First-principles data

orthorhombic Gd$_3$SbO$_7$ in Cmcm by r²SCAN -> Λ at κ$_{cum}$/κ$_L$ = 0.5 (r2SCAN phonon BTE, 300 K) 4.2 nm, 4ph scattering rate Γ$_{4ph}$ normalised by the total rate for heat-carrying modes at 300 K (BTE with r2SCAN force constants) 28.0 %